MACE-MPA-0 (machine-learned potential) gives PtNiGeSi (space group Pmc2_1, orthorhombic) (strained +2.25% in shear between [001] and [100]) a strain-induced change in total energy of 1.779 meV/atom and a shear stress component of 1.745 GPa. PBEsol gives Na3LiS4 (space group P3m1) (+2% biaxial strain in the (0001) plane, other dimensions held) a strain-induced change in total energy of 3.424 meV/atom and a mean in-plane stress σ∥ (positive = tensile) of 1.545 GPa. r2SCAN gives TaNb4N5 (space group P-6m2, hexagonal) (+2% axial strain along [11-20] at fixed cross-section) a strain-induced change in total energy of 7.806 meV/atom and a σ_uniaxial (tensile > 0) of 11.48 GPa. PET-OMAD-S (machine-learned potential) gives rock-salt HfC (space group Fm-3m, cubic) (under biaxial strain of +2% in the (001) plane) a strain-induced change in total energy of 16.09 meV/atom and a mean in-plane stress σ∥ (positive = tensile) of 10.29 GPa. PBE gives ScInN2 (space group R-3m, rhombohedral) (under biaxial strain of -0.8% in the (0001) plane) a strain-induced change in total energy of 2.047 meV/atom and a mean in-plane stress σ∥ (positive = tensile) of -3.368 GPa. Stillinger-Weber (force field) predicts that zinc-blende ZnS (space group F-43m) (+1.5% shear strain between [001] and [110]) has a strain-induced change in total energy of 0.329 meV/atom and a shear stress component of 0.360 GPa. WC predicts that wurtzite ZnO (under biaxial strain of +3% in the (0001) plane) has a strain-induced change in total energy of 12.09 meV/atom and a mean in-plane stress σ∥ (positive = tensile) of 5.526 GPa. SevenNet-l3i5 (machine-learned potential) predicts that PbGe5 (space group P2_1, monoclinic) (under biaxial strain of +1% in the (001) plane) has a strain-induced change in total energy of 0.719 meV/atom and a mean in-plane stress σ∥ (positive = tensile) of 0.464 GPa.